{"formula": "KLiZnTe2", "sg": "P3m1", "xc": "PBEsol", "enthalpy of formation [eV/atom]": -0.79}